Calculated properties

zinc-blende Si0.5Ge0.5 (110) surface (F-43m), 3.9 Å thick hydrogen-passivated film / PW91 / computed VBM–CBM gap 2.17 eV; vs observed: Si0.5Ge0.5 (alloy, amorphous): optical gap 1.45 eV (film, hydrogenated a-Si,Ge:H, about 50 at.% Ge, glow discharge, Tauc plot)
WHfSTe3, neutral Te antisite on the S site (Te(S)) in a sheet, 36-atom host supercell / DFT (PBEsol) (remark: doubtful) / work function 4.93 eV
Cs2TlGaCl3F3 (R3m) / DFT (PBE) / m_e* 0.46 m₀
Cs2PbCdBr3Cl3 (Pmmm) / SevenNet-0 (machine-learned potential) / shear modulus (VRH average) 8.72 GPa / VRH Young's modulus 23.43 GPa / maximum zone-centre vibrational frequency of the computational cell 225.9 cm-1 / ν_VRH 0.343 / longitudinal wave velocity of the polycrystalline aggregate 2.941 km/s / aggregate shear-wave velocity V_S 1.439 km/s
ordered TiS1.5Se0.5 (P3m1), neutral S vacancy (V(S)) (site 1 of 3), 24-atom host supercell / r2SCAN+D3(BJ) / mean outward relaxation of the nearest neighbours around the defect 0.205 angstrom / largest displacement magnitude among host-lattice atoms 0.209 angstrom
orthorhombic platinum silicide (Pnma), Zn-on-Pt substitution (Zn(Pt)), 1/16 substitution / DFT (r2SCAN) (remark: doubtful: it includes the strain energy of another functional's geometry) / substitutional energy 2.37 eV
C1b MnPtSb (110) surface, 6.5-Å-thick slab / PET-OMat-S (machine-learned potential) / γ_surf 0.99 J m-2
VAl (110) surface (P4/mmm), 7.6-Å-thick slab / DFT (PBE) / work function 4.24 eV
ScBiO2Te (I4mm), Pb substituting for Bi, 1 in 5 / DFT (PBE) / cell parameter a 3.855 angstrom / c 12.80 angstrom / average bond length at the dopant site (4 nearest neighbors) 2.490 angstrom / volumetric strain based on volume per atom 1.919 %
ordered Sc0.5Al0.5N (110) surface (P4/mmm), 19.3-Å-thick slab / r2SCAN+D3(BJ)-ATM / ionization potential 3.73 eV
TaWS4 (P-6m2), neutral W vacancy (V(W)), pure-element reservoirs, 24-atom supercell / PBE+rVV10L (remark: doubtful: it includes the strain energy of another functional's geometry) / defect formation enthalpy ΔH_f 6.12 eV
Pb3S2Se (10-10) surface (P-3m1), 7.3-Å-thick slab / RPBE / computed VBM–CBM gap 0.98 eV
WReO6 (Pmma), N-on-O substitution (N(O)) (site 5 of 5), 1/24 substitution / DFT (PBEsol) / cell parameter a 5.348 angstrom / b 3.772 angstrom / c 10.70 angstrom / average bond length at the dopant site (2 nearest neighbors) 1.838 angstrom / volumetric strain based on volume per atom 0.556 %
InGaPAs (P3m1) / r2SCAN+D3(BJ) (remark: doubtful: it includes the strain energy of another functional's geometry) / formation energy per atom -0.39 eV per atom
TaNbO5 (P2/m), W substituting for Nb, 1 in 4 / DFT (PBEsol) (remark: doubtful) / c 6.776 angstrom
chalcopyrite zinc silicon arsenide (110) surface, 7.9-Å-thick slab / RPBE / electron affinity (EA) 4.40 eV